| formula | system | functional | remark | energy of the conduction valley at 0.21 of the way from Γ to Z relative to the band edge (undoped host) [eV] | change on doping in the energy of the conduction valley at 0.21 of the way from Γ to Z relative to the band edge [eV] | energy of the conduction valley at R relative to the band edge (undoped host) [eV] | change on doping in the energy of the conduction valley at R relative to the band edge [eV] |
|---|---|---|---|---|---|---|---|
| P-4m2 InAlP2 with 6.8×10²⁰ Mg atoms/cm³ occupying 6.25% of the In positions | ordered alloy, neutral dopants in a periodic supercell, undoped r2SCAN lattice parameters, without SOC | TASK on r2SCAN geometries | not checked against measurements | 0.108 | -0.005 | 0.103 | 0.027 |
| P-4m2 InAlP2 with 3.4×10²⁰ Be atoms/cm³ occupying 3.12% of the Al positions | ordered alloy, neutral dopants in a periodic supercell, undoped r2SCAN lattice parameters, without SOC | DFT-r2SCAN | not checked against measurements | 0.133 | -0.006 | 0.264 | -0.016 |